Calculations on trigonal Ti₆ON (space group P3̄1c) with DFT-r2SCAN yield a bare plasma frequency ωpl of 2.16 eV, an RMS Fermi velocity of 2.27 ×10⁵ m/s, a ρ·λ of 24.4 ×10⁻¹⁶ Ω m², a minimum plasma frequency of 1.56 eV, a maximum Drude plasma frequency of 3.02 eV and a ρλ product along the best axis of 12.6 ×10⁻¹⁶ Ω m².
Calculations on monoclinic Sc₅CS₅ (space group C2/m) with DFT-r2SCAN yield a shortest Sc–C distance of 2.33 Å and a shortest Sc–S distance of 2.50 Å.
With r2SCAN+rVV10, we obtain for monoclinic Rb₃La₂YTe₆ (space group C2/m) a formation energy of -1.71 eV per atom.
With r2SCAN shifted to the HSE06 gap, we obtain for hexagonal SnV₃S₆ (space group P6₃/mcm) a refractive index perpendicular to the c axis at 589 nm of 3.38 and a refractive index along the c axis at 589 nm of 3.28.
With DFT-r2SCAN, we obtain for tetragonal BaPd₂InSb (space group P4/nmm) an average atomic basin volume of barium from Bader analysis of 26.2 Å^3, an average atomic basin volume of palladium from Bader analysis of 23.5 Å^3, an average atomic basin volume of indium from Bader analysis of 23.2 Å^3 and an average atomic basin volume of antimony from Bader analysis of 26.2 Å^3.
Calculations on cubic YbGa (space group Pm3̄m) with DFT-r2SCAN yield a g(EF) of 0.82 per eV per atom.
With DFT-r2SCAN, we obtain for hexagonal Mg₁₄ZnAl (space group P6̄m2) a bulk modulus B of 43 GPa.
Calculations on rhombohedral NaGa₃Te₅ (space group R32) with r2SCAN+rVV10 yield a conduction-band effective mass of 1.10 m0.
With DFT-r2SCAN, we obtain for triclinic Cs₄ZnGe₂O₇ (space group P1̄) an average atomic basin volume of cesium from Bader analysis of 36.1 Å^3, an average atomic basin volume of zinc from Bader analysis of 14.5 Å^3, an average atomic basin volume of germanium from Bader analysis of 8.3 Å^3 and an average atomic basin volume of oxygen from Bader analysis of 18.1 Å^3.
With r2SCAN + spin-orbit coupling, we obtain for CsLaS2 (space group R-3m) a depth of the split-off band below the valence-band maximum of 0.12 eV, a spin splitting ΔEVB of 0.00 meV, a spin-splitting parameter α of the valence band of 0.00 eV Å, a magnitude of the conduction-band spin splitting of 0.00 meV and a conduction-band spin-splitting constant α of 0.00 eV Å.
Calculations on Ca3Au4In4 (space group Immm) with DFT-r2SCAN yield a ρλ product along the least favorable axis of 24.0 ×10⁻¹⁶ Ω m².
Calculations on tetragonal SrRhPdSb₂ (space group P4/nmm) with DFT-r2SCAN yield an interband contribution to ε2 at 0.5 eV of 62, an interband contribution to ε2 at 0.75 eV of 36, an interband contribution to ε2 at 1 eV of 29, an interband contribution to ε2 at 1.25 eV of 19, an interband contribution to ε2 at 1.5 eV of 13 and an interband contribution to ε2 at 2 eV of 5.8.